Computed values

amorphous oxide of In and Ga in the atomic ratio 1:5, Ga atom (bonded to 5 O; 3.50 Å from the defect) at interstitial H (charge -1; as H on metal; nearest metals Ga at 1.7 Å, Ga at 1.8 Å, Ga at 2.3 Å, Ga at 2.8 Å and In at 3.3 Å); LAK on r2SCAN geometries (remark: such values missed their lab check; a learned potential made the glass; usually not the lowest form at this charge); C_Q(⁷¹Ga): 8.2 MHz
amorphous Ga₂O₃, Ga atom (bonded to 5 O; to 4 O without the defect; 3.55 Å from the defect) at an O vacancy holding one H (charge -1; as H on metal; the missing O was bonded to 3 Ga; nearest metals Ga at 1.3 Å, Ga at 1.6 Å, Ga at 2.6 Å, Ga at 3.5 Å and Ga at 3.5 Å); HSE06 on r2SCAN geometries (remark: such values missed their lab check; a learned potential made the glass; metals trap two of the electrons, and in HSE06 such forms are almost never as stable as charge +1); C_Q(⁷¹Ga): 32.5 MHz
amorphous InGaZnO₄, Ga atom (bonded to 4 O; 3.49 Å from the defect) at an O vacancy holding one H (charge +1; as H on metal; the missing O was bonded to 1 Ga and 3 Zn; nearest metals Zn at 1.8 Å, Zn at 1.9 Å, Zn at 2.6 Å, Ga at 3.0 Å and In at 3.4 Å); HSE06 on r2SCAN geometries (remark: such values missed their lab check; a learned potential made the glass); C_Q(⁷¹Ga): -11.5 MHz
amorphous oxide of In and Ga in the atomic ratio 1:1, Ga atom (bonded to 5 O; 3.61 Å from the defect) at interstitial H (charge -1; as H on metal; nearest metals Ga at 1.7 Å, In at 2.0 Å, Ga at 3.3 Å, In at 3.3 Å and In at 3.4 Å); r2SCAN meta-GGA (remark: such values missed their lab check; a learned potential made the glass; usually not the lowest form at this charge); C_Q(⁷¹Ga): 20.9 MHz; η (EFG): 0.71